Simulation summary

When Bi<sub>2</sub>CeLi<sub>3</sub> in P-3m1 (300 K) is calculated with r2SCAN, the phonon frequency below which 50% of the heat is carried for a grain size of 100 nm is 47 cm^-1 and the phonon frequency below which 90% of the heat is carried for a grain size of 100 nm is 77 cm^-1.

We ran r2SCAN+U on Mg<sub>3</sub>Mn<sub>2</sub>O<sub>8</sub> in Cmce and found that its vib. free energy (50 K) is 75 meV/atom, its vib. free energy (100 K) is 75 meV/atom, its vib. free energy (200 K) is 68 meV/atom, its vib. free energy (298 K) is 55 meV/atom, its vib. free energy (600 K) is -20 meV/atom and its vib. free energy (1000 K) is -173 meV/atom.

We ran r2SCAN+SOC on InO<sub>4</sub>Sb in P2<sub>1</sub>/c and found that its intrinsic Seebeck coefficient at 900 K with DOS scattering is -946 μV/K.

We ran r2SCAN on cubic Hf<sub>3</sub>N<sub>4</sub> in I-43d and found that its highest lattice vibrational frequency is 714 cm^-1, its average phonon wavenumber is 362 cm^-1, its θ<sub>D</sub> (from mean phonon frequency) is 695 K, its largest phonon DOS gap is 87 cm^-1, its phonon zero-point energy E<sub>ZP</sub> is 67.4 meV/atom and its gravimetric heat capacity at constant volume (298 K) is 0.223 J g⁻¹ K⁻¹.